First-principles data

Calculations on V_O+NH near the interface of amorphous HfO2 on amorphous In2O3 (at a depth of 2.4 Å in amorphous In2O3 from interface 1) with HSE06 (remark: one site in one model; a metastable level; the glass itself may hold the carrier; the passivant doesn't stay bonded at the defect; the defect moves or rebonds away from this site; includes a wider rearrangement of the stack; this method missed its lab check) yield an Et − Ev (+5/+4), a-In2O3 of 1.65 eV.